First-principles data

According to DFT-PBE, CrB-type VB(0 0 1) (5.9 Å thick film) has a workfunction of 4.0 eV.